With r²SCAN, we obtain for rhombohedral Pd3AuGa4 in R3, #146 a bulk modulus of 138 GPa.
With r²SCAN, we obtain for tetragonal Ta4NiGa in I422, #97 a bulk modulus of 215 GPa.